Simulation summary

With r²SCAN+rVV10, we obtain for Br$_{3}$Cd$_{2}$Cl$_{4}$Rb$_{3}$ (space group Immm) an electron effective mass of 0.45 electron masses.